formula	case	method	remark	electron potential energy in vacuum outside the positive polar surface minus that outside the negative one [eV]
a free-standing (101) film of 8 cation layers cut from polar orthorhombic (Pca21) HfO2	polar axis c, with 1 × (O added as a peroxide) on each face per 36 Å² cell	PBEsol on r2SCAN+rVV10 geometries	not checked against measurements; it may have no barrier to the lower form; only metastable	-2.73